First-principles data

rhombohedral ZnInGaO₄ (R3m, No. 160), Sc at the In position (ScIn), ordered model, neutral, 1e20 defects/cm³ by r2SCAN + T-matrix and Boltzmann transport (remark: this method missed its lab check; the real, disordered material conducts heat much less well) => mean phonon-defect scattering rate from the force-constant change alone (0.5 THz) 0.00017 ns⁻¹, mean phonon-defect scattering rate from the force-constant change alone (1 THz) 0.0028 ns⁻¹, mean phonon-defect scattering rate from the force-constant change alone (1.5 THz) 0.021 ns⁻¹, mean phonon-defect scattering rate from the force-constant change alone (2 THz) 0.17 ns⁻¹, mean phonon-defect scattering rate from the force-constant change alone (3 THz) 12 ns⁻¹, mean phonon-defect scattering rate from the force-constant change alone (4 THz) 8.9 ns⁻¹
bare Ru(0001), reaction HfI4 → HfI3* + I* at a full inhibitor layer of 3-hexyne (bound by hexyne → C6H9* + ½ H2; 3.2 per nm²), less one molecule per cell,, 1.57 nm² cell, gas at 10 Pa by transition-state theory on optB88-vdW//r2SCAN+rVV10 (remark: not checked against measurements; from a constrained structure, not a true saddle; the inhibitors move aside, over an unknown barrier; the rate leaves out the wait in a deeper state, so may be far too fast; the top may be a constrained point on the way into the layer; with estimated vibrations) => log10 of the rate constant of the reaction from the adsorbed state in s⁻¹ (250 °C) 8.5
dissociation of adsorbed Ti(NH₃)Cl into adsorbed Ti(NH₂)Cl and H on the N/Ti-terminated TiN(100) surface by harmonic transition-state theory on rev-vdW-DF2 (remark: this method missed its lab check on barriers) => log10 of the forward rate constant in s⁻¹ (200 °C) 9.0, log10 of the forward rate constant in s⁻¹ (300 °C) 9.5, log10 of the forward rate constant in s⁻¹ (400 °C) 9.8, log10 of the backward rate constant in s⁻¹ (300 °C, per site at unit coverages) 1.8
Sn(iPr)(NMe2)3 adsorbed on α-cristobalite SiO2(101) with 4.9 single silanols per nm², coverage 0.61 per nm², intact by RPBE-D3//r2SCAN+rVV10 (remark: the same calculation in r2SCAN+rVV10 missed its lab check; at best metastable, as a reacted form is lower in r2SCAN+rVV10) => adsorption energy (negative if bound) -1.10 eV
the gas-phase ion-pair formation e⁻ + SeMe(NCO) → Se(NCO)⁻ + CH3⁺ + e⁻ by B2GP-PLYP-D3(BJ)//ωB97X-D3(BJ) (remark: not checked against measurements) => thermochemical threshold energy at 0 K 9.75 eV
bare Pt(111) versus amorphous SiO2 with 4.1 OH per nm², initial uptake of bis(cyclopentadienyl)dihydridomolybdenum with no inhibitor, precursor at 10 Pa by transition-state theory on rev-vdW-DF2//r2SCAN+rVV10 (no better than guessing on published processes) (remark: this method missed its lab check on sticking probabilities; first steps on ideal surfaces, not a film's selectivity; one patch of a glass that a learned potential made; the limits are for a further step that takes 1 s or no time; the slab has a lower form; this approach missed its lab check on selectivity; uptake on Pt(111) may be too high; uptake on SiO2 may be too high) => lower limit of log10 of the uptake rate on Pt(111) over that on SiO2 (150 °C) 4.5, lower limit of log10 of the uptake rate on Pt(111) over that on SiO2 (250 °C) 4.5, upper limit of log10 of the uptake rate on Pt(111) over that on SiO2 (150 °C) 7.5, upper limit of log10 of the uptake rate on Pt(111) over that on SiO2 (250 °C) 6.9
Co (0001), bare, reaction Ru(EtCp)2 → C14H17Ru* + H* (by C-H scission; Ru(EtCp)2 = bis(ethylcyclopentadienyl)ruthenium) at a full inhibitor layer of aniline (bound by aniline → C6H6N* + ½ H2; 2.0 per nm²), less one molecule per cell,, 1.47 nm² cell by optB88-vdW//r2SCAN+rVV10 (remark: not checked against measurements) => reaction energy (from the separated reactants to the adsorbed products) -1.42 eV
OH-terminated amorphous Al₂O₃ (7.2 OH nm⁻²), C atom (in C6H19AlN3; bonded to 3 H and N; C-N 1.45 Å; one of 4 alike) of reacted Al(NMe2)3 (turned into C6H19AlN3 (with H from the slab, on Al and O)), coverage 0.90 per nm² by HSE06 ΔSCF on r2SCAN+rVV10 geometries (remark: its lab check passed, but had no case like this; one small patch, and a learned potential made the glass; the surface is metastable, as it has a lower form; other products may be lower) => core-level C 1s binding energy (from the vacuum level of the adsorbate-free surface, calibrated to one measured line) 291.25 eV